[ωB97M-V//ωB97X-D3(BJ)] the product complex of the gas-phase protolysis CoCp(CO)2 + HCOOH → Co(HCOO)(CO)2 + CpH, singlet (remark: not checked against measurements): enthalpy at 298 K relative to the separated reactants = 52.2 kJ/mol
[r²SCAN-D4//ωB97X-D3(BJ)] gas-phase ligand-exchange intermediate (reactants HfI4 + Al(CH3)2Cl, products HfClI3 + Al(CH3)2I), in the singlet state, with the new bonds and those yet to be cleaved (remark: not checked against measurements): enthalpy at 298 K relative to the separated reactants = -65.4 kJ/mol
[r²SCAN-D4//ωB97X-D3(BJ)] product-side complex along the gas-phase abstraction path from MoOF4 + SiCl3 to MoOF3 + SiCl3F, in the doublet electronic state (remark: not checked against measurements): enthalpy at 298 K relative to the separated reactants = -199.0 kJ/mol
[PW6B95-D3(BJ)//ωB97X-D3(BJ)] the product complex of the gas-phase ligand exchange MoO2Cl2 + Si2H6 → MoH(O)2Cl + SiH3SiH2Cl, singlet (remark: not checked against measurements): enthalpy at 298 K relative to the separated reactants = 22.7 kJ/mol
[r²SCAN-D4//ωB97X-D3(BJ)] pre-reaction complex of the gas-phase ligand exchange ZrCl4 + SiH(CH3)3 → ZrHCl3 + SiCl(CH3)3, S = 0 (remark: not checked against measurements): enthalpy at 298 K relative to the separated reactants = -28.4 kJ/mol
[PBE0-D3(BJ)//ωB97X-D3(BJ)] product complex of the gas-phase reaction Al(CH3CH(CH3)O)(CH3)2 + SiCl(OSiH3)3 → Al(CH3)2Cl + Si(OSiH3)3(OCH(CH3)2), singlet; second reactant: a molecular model of a chloride; surface modeled: silica (remark: not checked against measurements): enthalpy at 298 K relative to the separated reactants = -147.9 kJ/mol
[PW6B95-D3(BJ)//ωB97X-D3(BJ)] intermediate in the gas-phase reaction RhCl(CO)2 + SiH2Cl2 → Rh(SiHCl2)(CO)2 + HCl, spin singlet, Rh-Cl retained and Rh-Si formed, other reacting bonds absent (remark: not checked against measurements): enthalpy at 298 K relative to the separated reactants = -83.3 kJ/mol
[PBE0-D3(BJ)//ωB97X-D3(BJ)] post-reactive complex in the gas-phase reaction of RhCl(PF3)2 with HI to give RhI(PF3)2 and HCl, S = 0 (remark: not checked against measurements): enthalpy at 298 K relative to the separated reactants = -107.7 kJ/mol
[PW6B95-D3(BJ)//ωB97X-D3(BJ)] post-reaction complex of the ligand exchange In(CH3)3 + Zn(C2H5)2 → In(C2H5)(CH3)2 + Zn(C2H5)(CH3) in the gas phase, S = 0 (remark: not checked against measurements): enthalpy at 298 K relative to the separated reactants = -32.8 kJ/mol
[ωB97M-V//ωB97X-D3(BJ)] product complex of the gas-phase reaction Hf(N(CH3)2)4 + Si(NH2)4 → Hf(NHSi(NH2)3)(N(CH3)2)3 + HN(CH3)2, singlet; second reactant: a molecular model of an amino group; surface modeled: silicon nitride (remark: not checked against measurements): enthalpy at 298 K relative to the separated reactants = -112.1 kJ/mol
[ωB97M-V//ωB97X-D3(BJ)] the product complex of the gas-phase ligand exchange Hf(CH3O)4 + Al(CH3)3 → Hf(CH3O)3(CH3) + Al(CH3O)(CH3)2, singlet (remark: not checked against measurements): enthalpy at 298 K relative to the separated reactants = -180.4 kJ/mol
[r²SCAN-D4//ωB97X-D3(BJ)] prereaction complex for gas-phase formation of MoO(OSi(OSiH3)3)F3 and CH3F from MoOF4 and Si(OCH3)(OSiH3)3, singlet; second reactant: a molecular model of a methoxy group; surface modeled: silica (remark: not checked against measurements): enthalpy at 298 K relative to the separated reactants = -74.2 kJ/mol
[r²SCAN-D4//ωB97X-D3(BJ)] reactant complex of the gas-phase reaction Ru(C2H5)Cp(CO) + cyclo[NHSiH2NHSiH2] → RuH(cyclo[NSiH2NHSiH2])(C2H5)Cp(CO), singlet; second reactant: a molecular model of a silazane ring of two Si; surface modeled: silicon nitride (remark: not checked against measurements; a structure keeps a stray imaginary mode): enthalpy at 298 K relative to the separated reactants = -108.6 kJ/mol
[r²SCAN-D4//ωB97X-D3(BJ)] prereaction complex for gas-phase formation of Cu(SiH2Cl)ClI from CuI and SiH2Cl2 by oxidative addition (OA), S = 0 (remark: not checked against measurements): enthalpy at 298 K relative to the separated reactants = -95.5 kJ/mol
[r²SCAN-D4//ωB97X-D3(BJ)] the product complex of the gas-phase ligand exchange Ta(CH3O)5 + AlH3 → TaH(CH3O)4 + AlH2(CH3O), singlet (remark: not checked against measurements): enthalpy at 298 K relative to the separated reactants = -188.0 kJ/mol
[r²SCAN-D4//ωB97X-D3(BJ)] the reactant complex of the gas-phase ligand exchange SiHCl3 + AlI3 → SiCl3I + AlHI2, singlet (remark: not checked against measurements): enthalpy at 298 K relative to the separated reactants = -22.2 kJ/mol
[PW6B95-D3(BJ)//ωB97X-D3(BJ)] pre-reaction complex of the gas-phase reaction HfCl4 + SiH3OSiOSiH3 → Hf(SiCl(OSiH3)2)Cl3, singlet; second reactant: a molecular model of a twofold Si, which is a silylene; surface modeled: silica (remark: not checked against measurements): enthalpy at 298 K relative to the separated reactants = -76.1 kJ/mol
[ωB97M-V//ωB97X-D3(BJ)] reactant complex of the gas-phase reaction Si(CH3)2(N(CH3)2)2 + cyclo[OSiH2OSiH2] → Si(CH3)2(N(CH3)2)(OSiH2OSiH2N(CH3)2), singlet; second reactant: a molecular model of a siloxane ring of two Si; surface modeled: silica (remark: not checked against measurements): enthalpy at 298 K relative to the separated reactants = -57.6 kJ/mol
[r²SCAN-D4//ωB97X-D3(BJ)] reactant complex of the gas-phase reaction Hf(N(CH3)2)3Cp + Si(NH2)4 → Hf(NHSi(NH2)3)(N(CH3)2)2Cp + HN(CH3)2, singlet; second reactant: a molecular model of an amino group; surface modeled: silicon nitride (remark: not checked against measurements): enthalpy at 298 K relative to the separated reactants = -29.4 kJ/mol
[PBE0-D3(BJ)//ωB97X-D3(BJ)] product complex of the gas-phase ligand exchange Nb((CH3)3CN)(N(CH3)2)3 + SiH2Cl2 → Nb((CH3)3CN)(N(CH3)2)2Cl + SiH2ClN(CH3)2, S = 0 (remark: not checked against measurements): enthalpy at 298 K relative to the separated reactants = -140.9 kJ/mol
[r²SCAN-D4//ωB97X-D3(BJ)] product-side complex along the gas-phase abstraction path from ZrF4 + SiH3 to ZrF3 + SiH3F, in the doublet electronic state (remark: not checked against measurements): enthalpy at 298 K relative to the separated reactants = 5.9 kJ/mol
[PBE0-D3(BJ)//ωB97X-D3(BJ)] product complex of the gas-phase protolysis Hf(N(CH3)2)4 + HCl → Hf(N(CH3)2)3Cl + HN(CH3)2, S = 0 (remark: not checked against measurements): enthalpy at 298 K relative to the separated reactants = -179.0 kJ/mol
[ωB97M-V//ωB97X-D3(BJ)] the product complex of the gas-phase protolysis MoOF4 + HI → MoOF3I + HF, singlet (remark: not checked against measurements): enthalpy at 298 K relative to the separated reactants = -0.1 kJ/mol
[ωB97M-V//ωB97X-D3(BJ)] HF···Si(OSiH3)3(SCH2CH3) product complex formed from CH3CH2SH and SiF(OSiH3)3 in the gas phase, singlet; second reactant: a molecular model of a fluoride; surface modeled: silica (remark: not checked against measurements): enthalpy at 298 K relative to the separated reactants = 63.0 kJ/mol